Computed values

SCAN+rVV10 predicts that NbW2CrN2 (space group P4mm) has a density of states within about 0.4 eV of the Fermi level of 0.325 states/eV per atom, a spin polarisation near the Fermi level of 5.91 % and a largest spin moment on one atom of 2.080 μB.

MACE-MPA-0 (machine-learned potential) gives Ba2CuGe2O7 (space group P-421m) a volume of 17.0 Å³ per atom.

PBEsol predicts that a neutral strontium monovacancy (11-fold site) in Sr6ZnBi2 (space group P31m) (vs. pure elements, 27 atoms/cell) has a formation energy of 0.84 eV.

r2SCAN+D3(BJ) gives an atomically thin sheet of AgHS (space group Aem2) (4-layer) a hole mass (harmonic mean over directions) of 0.414 m_e.

LDA gives substitutional nickel on the copper site (next to 3 Ag and 9 Cu) in Co2AgCu3 (space group P3m1) (8.33% Ni doping) a density of states within about 0.4 eV of the Fermi level of 0.637 states/eV per atom, a spin polarisation near the Fermi level of -38.07 %, a net spin moment of the cell of 12.83 μB and a largest spin moment on one atom of 1.601 μB.

rSCAN predicts that CsRbK2Na4Se4 (space group I4mm) has a hole mass (harmonic mean over directions) of 1.315 m_e.

r2SCAN predicts that substitutional oxygen on the nitrogen site (next to 6 Ta) in Ta2VN3 (space group P-6m2) (substitution level 1/12) has a density of states within about 0.4 eV of the Fermi level of 0.158 states/eV per atom.

r2SCAN+SOC predicts that a neutral palladium monovacancy in La2PdSi3 (space group Fmmm) (vs. pure elements, 24 atoms/cell) (remark: doubtful: it includes the strain energy of another functional's geometry) has a formation energy of 2.29 eV.